Simulation summary

Task: estimate the r²SCAN result for Al2SbBi in I-42d (remark: without LO-TO splitting).
Answer: top zone-centre optical mode 332 cm-1

Task: estimate the HISS result for ZrTa2C (zirconium tantalum carbide) in Cmmm (+2% biaxial strain parallel to (001)).
Answer: lowest optical-branch frequency at the BZ center (negative for an imaginary mode) 129.0 cm-1

Q: What does r²SCAN give for intermetallic LaIr5Al2 in I4/mmm?
A: The lowest optical-branch frequency at the BZ center (negative for an imaginary mode) is 64.61 cm-1.

Task: estimate the HSE12s result for GeSi4C in Cm.
Answer: computed E_g 0.00 eV

Task: estimate the LDA result for intermetallic Re2CoSn3 in Cmmm (fixed Mn2CoSn3 cell).
Answer: computed E_g 0.00 eV

Q: What does HSE06+D3(BJ) give for TaWS3Te in P3m1 (+3% axial strain in the [1-100] direction)?
A: The V/N is 19.3 Å³ per atom.

Q: What does HSE06 give for ordered In0.2Ga0.8P0.8Sb0.2 in Cm?
A: The V/N is 22.9 Å³ per atom.

Q: What does PBEsol give for intermetallic MgPd2Ga in Cmcm?
A: The elastic-constant Debye temperature T_D is 277.7 K.

Q: What does rigid-ion Morse (force field) give for ZrO2 in P42/nmc (+1% uniaxial strain along [100]) (remark: doubtful)?
A: The total energy per atom referenced to zero strain is 1.153 meV/atom and the uniaxial stress (+ tensile, − compressive) is 3.319 GPa.

Task: estimate the HSE06 result for TaRu5Si4 (tantalum ruthenium silicide) in P4/mmm (+1.5% biaxial strain parallel to (110)) (remark: doubtful).
Answer: total energy per atom referenced to zero strain 5.461 meV/atom

Task: estimate the PBEsol result for ordered VSi0.75Ge0.25 in R3.
Answer: lowest optical-branch frequency at the BZ center (negative for an imaginary mode) 144.2 cm-1

Q: What does PBEsol+SOC give for KTlSn2Br6 (potassium thallium tin bromide) in R3 (remark: doubtful: it includes the strain energy of another functional's geometry)?
A: The ΔE_f is -1.09 eV/atom.